Formula; Case; Theory; Remark; Interatomic Cl-Zr distance in the activated complex (bond made by the reaction) [angstrom]; Interatomic Sn-F distance in the activated complex (bond made by the reaction) [angstrom]; Interatomic Sn-Cl distance in the activated complex (bond cleaved by the reaction) [angstrom]; Interatomic F-Zr distance in the activated complex (bond cleaved by the reaction) [angstrom]; Lower bound on the barrier's imaginary frequency along the reaction coordinate at the transition state [cm⁻¹]
β-ZrF4(-111) surface; ligand transfer F* + SnCl4 → Cl* + SnFCl3, which hands Cl to a top Zr atom (originally bonded to 6 F), 1.80 nm² cell; r²SCAN+rVV10; the saddle may be that of another motion; 2.38; 1.97; 3.70; 2.29; 13